{"formula": "ordered Mg0.5Zn0.5SnO3", "sg": "R3", "case": "+1% isotropic strain within the (11-20) plane", "xc": "rigid-ion Morse (force field)", "total energy per atom referenced to zero strain [meV/atom]": 1.798, "half-trace of the in-plane stress tensor (compression negative) [GPa]": 2.477}
{"formula": "Sc2H3P3O9", "sg": "P63/m", "case": "+3.6% isotropic strain within the (0001) plane", "xc": "SevenNet-0 (machine-learned potential)", "total energy per atom referenced to zero strain [meV/atom]": 4.439, "half-trace of the in-plane stress tensor (compression negative) [GPa]": 1.088}
{"formula": "Nb2CN", "sg": "P4/nmm", "case": "-2.4% uniaxial strain along [001], other dimensions held", "xc": "PET-OMAD-S (machine-learned potential)", "total energy per atom referenced to zero strain [meV/atom]": 10.97, "σ_uniaxial (tensile > 0) [GPa]": -14.20}
{"formula": "ordered Ge1.5Si1.5N4", "sg": "R3", "case": "+4.5% shear, axes [0001] and [11-20]", "xc": "PET-OMat-S (machine-learned potential)", "total energy per atom referenced to zero strain [meV/atom]": 7.322, "shear stress component [GPa]": 4.816}
{"formula": "beryllium silicide (Be2Si)", "sg": "Fm-3m", "case": "+0.5% isotropic strain within the (001) plane", "xc": "SevenNet-l3i5 (machine-learned potential)", "total energy per atom referenced to zero strain [meV/atom]": 0.108, "half-trace of the in-plane stress tensor (compression negative) [GPa]": 0.289}
{"formula": "ordered Sn0.2Si0.8", "sg": "Cm", "case": "-1% isotropic strain within the (010) plane", "xc": "PBE", "total energy per atom referenced to zero strain [meV/atom]": 2.420, "half-trace of the in-plane stress tensor (compression negative) [GPa]": -1.692}
{"formula": "Na3NbO8", "sg": "I-42m", "case": "+1% biaxial strain in the (001) plane", "xc": "PBE", "total energy per atom referenced to zero strain [meV/atom]": 0.815, "half-trace of the in-plane stress tensor (compression negative) [GPa]": 1.125}
{"formula": "yttrium telluride (YTe)", "sg": "P-6m2", "case": "+1.5% isotropic strain within the (0001) plane", "xc": "MACE-MPA-0 (machine-learned potential)", "total energy per atom referenced to zero strain [meV/atom]": 4.580, "half-trace of the in-plane stress tensor (compression negative) [GPa]": 1.624}
{"formula": "ordered Ge0.25Si0.75", "sg": "R3m", "case": "+1.2% isotropic strain within the (0001) plane", "xc": "GFN1-xTB (tight binding)", "total energy per atom referenced to zero strain [meV/atom]": 3.346, "half-trace of the in-plane stress tensor (compression negative) [GPa]": 1.944}
{"formula": "CdGeSb2Te5", "sg": "P3m1", "case": "+2% biaxial strain parallel to (0001), zero out-of-plane strain", "xc": "rev-vdW-DF2", "total energy per atom referenced to zero strain [meV/atom]": 7.190, "half-trace of the in-plane stress tensor (compression negative) [GPa]": 1.832}
{"formula": "BaCaZr2O6", "sg": "Imm2", "case": "-1.5% uniaxial strain along [100]", "xc": "PET-OMat-S (machine-learned potential)", "total energy per atom referenced to zero strain [meV/atom]": 2.113, "σ_uniaxial (tensile > 0) [GPa]": -3.149}
{"formula": "MoS2", "case": "sheet, +0.8% biaxial strain in its plane", "xc": "REBO (force field)", "total energy per atom referenced to zero strain [meV/atom]": 2.284, "average in-plane stress σ2D (+ tensile, − compressive) [N/m]": 1.555}
{"formula": "ordered Sr0.5Ca0.5TiO3", "sg": "I-42m", "case": "-1.2% isotropic strain within the (001) plane", "xc": "PBEsol", "total energy per atom referenced to zero strain [meV/atom]": 3.327, "half-trace of the in-plane stress tensor (compression negative) [GPa]": -3.946}
{"formula": "ordered Zr0.25Ti0.75O2", "sg": "Cm", "case": "+1.6% isotropic strain within the (100) plane", "xc": "LDA", "total energy per atom referenced to zero strain [meV/atom]": 5.277, "half-trace of the in-plane stress tensor (compression negative) [GPa]": 4.240}
{"formula": "AlSb", "sg": "F-43m", "case": "-0.8% uniaxial strain along [110]", "xc": "PBEsol", "total energy per atom referenced to zero strain [meV/atom]": 0.452, "σ_uniaxial (tensile > 0) [GPa]": -0.629}
{"formula": "magnesium zinc oxide (MgZn2O3)", "sg": "C2/m", "case": "+1.5% isotropic strain within the (001) plane", "xc": "rigid-ion Morse (force field)", "total energy per atom referenced to zero strain [meV/atom]": 4.717, "half-trace of the in-plane stress tensor (compression negative) [GPa]": 5.322}